DFT results

Compound  Space group  Case  Theory  Result
GaN  -  complex of a N vacancy and P substituting for N, charge +3, atom: Ga with 2 N at 1.85 Å and 1 P at 2.17 Å, 2.2 Å from the defect  r²SCAN  net Bader charge on Ga in the ground state 1.26 e; Δq$_{Bader}$(Ga) relative to the pristine bulk -0.35 e
InGaZnO$_4$  P2/m  complex of H at an interstitial site and a Zn vacancy, host with row-type Ga–Zn order, defect in charge state q = -1  r²SCAN  q$_{Bader}$(Ga) averaged over 2 atoms 3.4 Å from the defect center 1.92 e; net Bader charge of one zinc atom located 3.4 Å from the centre of the defect 1.34 e; q$_{Bader}$(Ga) averaged over 2 atoms 3.5 Å from the defect center 1.93 e
beta-Ga$_2$O$_3$  C2/m  complex of Cl substituting for O and C substituting for O, +1 charge state, on the oxygen site with 3 gallium neighbors between 1.84 and 1.94 Å  r²SCAN  net Bader charge of one gallium atom located 3.0 Å from the centre of the defect 1.86 e; net Bader charge of one oxygen atom located 3.0 Å from the centre of the defect -1.15 e; net Bader charge of one gallium atom located 3.2 Å from the centre of the defect 1.71 e; net Bader charge of one oxygen atom located 3.2 Å from the centre of the defect -1.31 e; net Bader charge of one gallium atom located 3.4 Å from the centre of the defect 1.89 e; net Bader charge of one oxygen atom located 3.6 Å from the centre of the defect -1.28 e